RPBE//rev-vdW-DF2 predicts that adsorbed O2 on Co/Si-terminated CoSi(100) (remark: the same calculation in rev-vdW-DF2 missed its lab check; some starts fell apart, so it may be short-lived) has an adsorption energy E_ads (negative = bound) of -1.68 eV and a formation energy (reference species: H2O(g), H2(g)) of 3.04 eV.